Simulation summary

formula  space group  case  functional  remark  result  experiment
SnO₂ (P42/mnm) doped on the Sn site at an atomic ratio Si/(Si+Sn) of 4.17% (1.1×10²¹ cm⁻³)  -  periodically doped with neutral impurities, r2SCAN cell parameters from before doping, excluding SOC  LAK on r2SCAN geometries  not checked against measurements  shift on doping of the lowest level into which the valence band edge splits -0.270 eV; spectral weight of the lowest level into which the valence band edge splits 13 %; shift on doping of the second-lowest level into which the valence band edge splits 0.162 eV; spectral weight of the second-lowest level into which the valence band edge splits 84 %  -
elementary step SiClI₂* → SiI₂* + Cl* on the Ni-terminated (100) surface of δ-Ni₂Si (axes b < a < c)  -  -  harmonic transition-state theory on rev-vdW-DF2  this method missed its lab check on barriers; a bond is so stretched that an adsorbate may be little more than its pieces; the barrier may be far too high, as the path may not begin at the reactant's lowest pose  log10 of the forward rate constant in s⁻¹ (200 °C) 6.2; log10 of the forward rate constant in s⁻¹ (300 °C) 7.3; log10 of the forward rate constant in s⁻¹ (400 °C) 8.1; log10 of the backward rate constant in s⁻¹ (300 °C, per site at unit coverages) 5.6  -
Zr–O bond cleavage in ZrF₃-OZr(OH)₃ (a cluster model of ZrO₂) by H₃PO₄ in aqueous solution  -  3 extra explicit H2O, [etchant] = 1 M, incoming ligand coordinates to the metal first  LC-ωPBE-D3(BJ)/SMD//B3LYP-D4  this method missed its lab check; includes the metal's uptake of water; the metal may hold too few waters; forms with a further bridge, which can be much lower, were left out  Gibbs energy of the reactant complex relative to the separated reactants (25 °C) -92.5 kJ/mol; Gibbs energy of the first transition state relative to the separated reactants (Zr-O forms, 25 °C) -71.9 kJ/mol; Gibbs energy of the first intermediate relative to the separated reactants (with the bond whole and a new group other than water on the metal, 25 °C) -129.4 kJ/mol; Gibbs energy of the second transition state relative to the separated reactants (2 H transfers, 25 °C) -95.2 kJ/mol; Gibbs energy of the second intermediate relative to the separated reactants (with the bond whole and a new group other than water on the metal, 25 °C) -132.7 kJ/mol; Gibbs energy of the third transition state relative to the separated reactants (Zr-O forms, 25 °C) -98.5 kJ/mol  -
dissociation of CHC* into C2* and H* on the Si-terminated TiSi(210) surface (lattice parameters b < c < a)  -  -  r2SCAN+rVV10//rev-vdW-DF2  not checked against measurements  reaction energy (each species adsorbed separately) 0.48 eV  -
otherwise H-terminated Ge(110)  -  band of the Ge-H stretch of GeH bonded to three Ge (2 modes per cell) at the reacting site before the step SiH3* → SiH* + H2(g) (at two bonded surface atoms (Ge-SiH3 and Ge-H)), 1.4 nm² surface cell  rev-vdW-DF2  -  mean length of the stretching bonds 1.557 Å  -
isolated K atom on suspended graphene with a 555-777 reconstructed double vacancy  -  -  RPBE on r2SCAN+rVV10 geometries  the same calculation in r2SCAN+rVV10 missed its lab check  binding energy (at its deepest site, against the free atom, positive if bound) 2.00 eV; energy relative to the free atom (at the transition state for passing through) 9.93 eV; energy relative to an adatom on the pristine sheet (at its deepest site) -1.11 eV; energy relative to an adatom on the pristine sheet (at the transition state for passing through) 10.82 eV  -
the gas-phase ligand exchange MoO2(acac)2 + AlH3 → MoH(O)2(acac) + AlH2(acac)  -  acac: acetylacetonate  r2SCAN-D4//ωB97X-D3(BJ)  not checked against measurements  reaction enthalpy at 298 K -135.6 kJ/mol  -
Ni(CH₂CHCH₂)* → Ni(CH₂CHCH)* + H* on Al-precovered Al/Ni-terminated NiAl(110) (12.8 Al/nm²)  -  supercell area of 0.94 nm²  harmonic transition-state theory on rev-vdW-DF2  this method missed its lab check on clean surfaces' barriers; the barrier may be too high, as the path starts above the reactants' lowest state; the surface itself rearranges; the barrier may be too low, as DFT didn't follow the whole path  log10 of the forward rate constant in s⁻¹ (200 °C) -6.2; log10 of the forward rate constant in s⁻¹ (300 °C) -3.1; log10 of the forward rate constant in s⁻¹ (400 °C) -0.9; log10 of the backward rate constant in s⁻¹ (300 °C, per site at unit coverages) 3.2  -
amorphous mixed oxide of indium, gallium and zinc in the atomic proportions 4:2:3  -  Zn atom (bonded to 4 O; to 5 O without the defect; 3.52 Å from the defect) at interstitial H (charge +1; as a hydroxyl; nearest metals In at 2.6 Å, In at 2.7 Å, Zn at 2.9 Å, In at 3.2 Å and In at 3.3 Å)  DFT (r2SCAN)  not checked against measurements; a learned potential made the glass; without the cell's charged background, about 0.2 eV higher per unit of positive charge; with the core hole its sign may differ  initial-state Zn 1s binding-energy shift (relative to its element's mean in the defect-free film) -0.06 eV; initial-state Zn 1s binding-energy shift (relative to the same atom without the defect) 0.15 eV  -
clean (100)-oriented TiN surface  -  reaction [C2H3O2]* + MoCp2H2 → H* + [C2H3O2]MoH(C5H5)2* (MoCp2H2 = bis(cyclopentadienyl)dihydridomolybdenum) at a full inhibitor layer of acetic acid (bound by AcOH → C2H3O2* + ½ H2; 5.6 per nm²), less one molecule per cell,, 1.78 nm² supercell, gas pressure 10 Pa  transition-state theory on optB88-vdW//r2SCAN+rVV10  not checked against measurements; from a constrained structure, not a true saddle; the constraint may raise the top; with estimated vibrations  Arrhenius activation energy of the reaction from the adsorbed state (250 °C) 3.45 eV; log10 of the rate constant of the reaction from the adsorbed state in s⁻¹ (250 °C) -20.9; log10 of the forward rate per site in s⁻¹, ignoring the reverse reaction (250 °C) -22.2  -
Mg:ZrO₂ in the antipolar Pbca phase, 3.12 cation% Mg, with compensating V_O on 1.56% of O sites  -  coherent with the (001) plane of the polar phase at -2% biaxial strain, in its own most stable orientation, one SQS supercell (Zr₃₁MgO₆₃)  DFT (r2SCAN)  not checked against measurements  theoretical band gap (counting any defect levels) 4.2 eV  -
amorphous Si3N4 with 4.3 NH2 and 4.3 NH per nm²  -  bis(ethylcyclopentadienyl)ruthenium adsorbed on a full inhibitor layer of benzotriazole (bound by benzotriazole + NH2* → C6H4N3* + NH3; 3.4 per nm²), 1.16 nm² cell  transition-state theory on HSE06-D3(BJ)//r2SCAN+rVV10  not checked against measurements; one patch of a glass that a learned potential made; the slab has a lower form; with estimated vibrations  Arrhenius activation energy of molecular desorption (250 °C) 0.63 eV; log10 of the rate constant of molecular desorption in s⁻¹ (150 °C) 10.7; log10 of the rate constant of molecular desorption in s⁻¹ (250 °C) 12.2  -
Cu  Fm-3m  (301) surface, unreconstructed, vicinal to (100)  LDA on rescaled PBEsol geometries  not checked against measurements  work function 4.8 eV  Cu (Fm-3m): work function 4.7 eV (photoelectric)
Si(110), with one H on each top Si atom  -  reaction Si-H* + SiHCl3 → Si-Cl* + SiH2Cl2, 1.25 nm² cell, gas at 10 Pa  transition-state theory on ωB97M-V//r2SCAN+rVV10  r2SCAN+rVV10 missed its lab check on sticking probabilities  log10 of the net rate per site in s⁻¹, ignoring competing reactions (150 °C) -21.7; log10 of the net rate per site in s⁻¹, ignoring competing reactions (250 °C) -17.5; log10 of the net rate per site in s⁻¹, ignoring competing reactions (350 °C) -14.7; log10 of the net rate per site in s⁻¹, ignoring competing reactions (450 °C) -12.6  -
tetragonal PbTiO₃(001) film (space group P4mm) between two short-circuited SrO-terminated SrIrO₃(001) electrodes  -  17 cation layers, TiO₂-terminated, cubic perovskite SrIrO₃ strained to match the film, abrupt interfaces, single domain  LDA on r2SCAN+rVV10 geometries  the same calculation in HSE06 missed its lab check; carriers spilled into the film in r2SCAN+rVV10, so barriers and fields reflect a pinned band edge, not the interface  electron barrier (interface that the polarization points away from) 1.01 eV; electron barrier (interface that the polarization points toward) -0.21 eV; hole barrier (interface that the polarization points away from) 0.54 eV; hole barrier (interface that the polarization points toward) 1.76 eV  -
In-Zn-O in the amorphous phase (In:Zn at. ratio 1:1)  -  Zn atom (neighbours O at 1.89, 1.96, 2.05 and 2.11 Å; H at 1.77 Å; nearest metal In at 3.01 Å; 1.77 Å from the defect) at an O vacancy holding two H (charge +1; as two H on metals; the missing O was bonded to 2 In and 1 Zn; nearest metals Zn at 1.8 Å, In at 2.1 Å, In at 2.2 Å, In at 3.2 Å and In at 3.4 Å)  DFT (r2SCAN)  a learned potential made the glass; the structure isn't a minimum in HSE06; the isotropic part lacks core polarization; this form is never the stable one in HSE06  isotropic ⁶⁷Zn hyperfine coupling -40.8 MHz; principal ⁶⁷Zn hyperfine value (smallest in size) -22.2 MHz; principal ⁶⁷Zn hyperfine value (middle in size) -47.6 MHz; principal ⁶⁷Zn hyperfine value (largest in size) -52.5 MHz  -
ZnS  F-43m  antiphase boundary on (110), after sliding sideways from the ideal structure, under 3% compressive strain along the plane's normal, counting the work against that constant stress, repeated every 30 Å  DFT (r2SCAN)  not checked against measurements  theoretical band gap narrowing 1.543 eV; valence band edge relative to the perfect crystal's 1.075 eV; conduction band edge relative to the perfect crystal's -0.468 eV  -
amorphous mixed oxide of indium, gallium and zinc in the atomic proportions 2:3:1  -  O atom (bonded to 1 In and 2 Ga; 2.38 Å from the defect) at interstitial H (charge -1; as H on metal; nearest metals In at 1.8 Å, Ga at 1.8 Å, Zn at 2.8 Å, Ga at 3.0 Å and In at 3.1 Å)  DFT (r2SCAN)  not checked against measurements; a learned potential made the glass; usually not the lowest form at this charge; without the cell's charged background, about 0.2 eV higher per unit of positive charge; with the core hole its sign may differ  initial-state O 1s binding-energy shift (relative to its element's mean in the defect-free film) -0.06 eV; initial-state O 1s binding-energy shift (relative to the same atom without the defect) -0.35 eV  -
InGaZnO₄ in the amorphous phase  -  O atom (bonded to 2 In and 1 Ga; 2.97 Å from the defect) at an O vacancy holding two H (charge +2; as one H on metal and a hydroxyl; the missing O was bonded to 2 In and 1 Ga; nearest metals Ga at 1.8 Å, In at 2.1 Å, In at 3.0 Å, Ga at 3.7 Å and Ga at 3.7 Å)  HSE06 on r2SCAN geometries  such values missed their lab check; a learned potential made the glass  quadrupole coupling C_Q of ¹⁷O 5.55 MHz  -
w-GaN:Yb with Yb at 8.33% of cation sites  -  fully relaxed, single Ga₄₄Yb₄N₄₈ SQS, single domain  hybrid DFT (HSE06)  not checked against measurements  elastic constant C11 331 GPa; elastic constant C12 133 GPa; elastic constant C13 107 GPa; elastic constant C33 337 GPa; elastic constant C44 91 GPa  -
O-vacancy defect in a-In-Ga-Zn-O of metal composition In:Ga:Zn = 2:1:3 (atomic)  -  model 5 (162 atoms/cell)  HSE06 + transition-state theory with r2SCAN prefactors  a learned potential made the glass; not checked against measurements  activation energy of the defect's diffusivity (charge +2, 100 to 400 °C) 1.38 eV; log10 of the diffusivity's Arrhenius prefactor in cm²/s (charge +2, 100 to 400 °C) -2.4  -
Cl_O in a stack of (001)-oriented m-HfO₂ between (001)-oriented Ti₃AlC electrodes  -  within the monoclinic HfO₂ layer, d = 8.8 Å from the electrode's outermost plane, interface 1, 3 Hf neighbours, 7.5×10¹³ cm^-2  LAK  one site in one model; far spins add noise; not checked against measurements  formation energy at the electrode's Fermi level (against Cl2 molecules and O2 molecules) 5.68 eV  -
OH-terminated amorphous HfO₂ (6.7 OH nm⁻²)  -  reaction O-H* + HfCp(NMe2)3 → O-Hf(C5H5)(NMe2)2* + HNMe2 (HfCp(NMe2)3 = (cyclopentadienyl)tris(dimethylamido)hafnium) at a full inhibitor layer of (dimethylamino)trimethylsilane (bound by SiMe3(NMe2) + H* → SiC3H9* + C2H7N; 2.5 per nm²), less one molecule per cell,, surface cell area 1.19 nm²  rev-vdW-DF2//r2SCAN+rVV10  not checked against measurements; one patch of a glass that a learned potential made  transition-state energy (relative to the separated reactants) -0.27 eV; activation barrier (from the adsorbed state) 0.69 eV; shift of the transition-state energy by the inhibitor (inhibited less uninhibited surface, each at its best site) 1.13 eV; reaction energy (from the separated reactants to the adsorbed products) -0.29 eV; reaction energy (from the separated reactants to the separated products) -0.52 eV  -
trigonal Ta₂N  P3̄1m  diffusion of interstitial Sn  PBEsol on r2SCAN geometries  not checked against measurements  migration barrier (within the (001) plane) 1.39 eV; migration barrier (in all three dimensions) 2.91 eV; solution energy at the highest saddle (against bulk Sn) 10.41 eV  -